Simulation summary

Task: estimate the harmonic transition-state theory on rev-vdW-DF2 result for C₂H₆(ads) → C₂H₅(ads) + H(ads) on the Ir(100) surface (remark: this method missed its lab check on barriers).
Answer: log₁₀ of the forward rate constant kf (s⁻¹) at 200 °C 9.4, log₁₀ of the forward rate constant kf (s⁻¹) at 300 °C 9.8, log₁₀ of the forward rate constant kf (s⁻¹) at 400 °C 10.1, log10(k_rev/s⁻¹) at 300 °C, per site at unit coverages 6.5 and log10 of the reactive uptake coefficient per gas-surface collision at T = 300 °C -1.7

Task: estimate the harmonic transition-state theory on rev-vdW-DF2 result for the decomposition of surface-bound CH₃CH₂I to surface-bound CH₃CHI and H on Ru(0001) with 9.8 coadsorbed O atoms per nm² (1.02 nm² cell) (remark: this method missed its lab check on clean surfaces' barriers; the layer rearranges into a higher form than its reference, and a lower one may exist).
Answer: log₁₀ of the forward rate constant kf (s⁻¹) at 200 °C -0.7, log₁₀ of the forward rate constant kf (s⁻¹) at 300 °C 1.5, log₁₀ of the forward rate constant kf (s⁻¹) at 400 °C 3.1 and log10(k_rev/s⁻¹) at 300 °C, per site at unit coverages 6.2